First-principles data

We ran r2SCAN-D4//PBE0-D3(BJ) on the gas-phase reaction MoH2Cp2 → MoH2Cp + Cp (remark: not checked against measurements; a ground state's spin is unsure) and found that its 298 K enthalpy of reaction is 470.9 kJ mol⁻¹.
We ran scalar-relativistic Hartree-Fock on the potassium–antimony neutral-atom pair in isolation (head-on approach along the lowest potential curve found, at the stated c.m. energy) (remark: not checked against measurements) and found that its distance of closest approach r0 at E = 1 eV is 2.607 Å, its distance of closest approach r0 at E = 3 eV is 2.299 Å, its distance of closest approach r0 at E = 10 eV is 1.846 Å, its distance of closest approach r0 at E = 30 eV is 1.493 Å, its distance of closest approach r0 at E = 100 eV is 1.153 Å and its distance of closest approach r0 at E = 300 eV is 0.856 Å.